- Y2Sc6N in Fm-3m, #225: DFT-r2SCAN average volume per atom 24.0 Å^3/atom
- Mg2ScWO6 in C2/m: DFT-HSE06 near-Fermi-level density of states (DOS, window half-width ≈ 0.4 eV) 0.207 states/eV per atom, frequency of the highest optical mode at Γ in the computed cell 800.0 1/cm
- Rh2Co3Ni in C2/m, #12, under uniaxial strain of +2% in the [001] direction, other dimensions fixed: DFT-r2SCAN (remark: without LO-TO splitting) highest-frequency Γ mode without LO–TO splitting 264 1/cm
- ordered Sn0.1Si0.9 in I-4, #82: MS1 (remark: doubtful) average electron effective mass 0.27 m0
- SrIrZn in Imma, #74: DFT-PBEsol B0 98 GPa
- CaMgGa2 in Fm-3m, #225: DFT-PBEsol Hill shear modulus 25.52 GPa, E_VRH 64.68 GPa, C11 72.94 GPa, C12 32.96 GPa, C44 30.06 GPa, ν (Hill average) 0.267
- TiMnCoSn in F-43m, #216, (001) in-plane biaxial strain of +3%, no out-of-plane cell relaxation: DFT (LDA) theoretical E_gap 0.00 eV
- ordered Ga0.25Al0.25In0.5P0.25As0.75 in Pmm2, #25: DFT-PBEsol theoretical E_gap 0.43 eV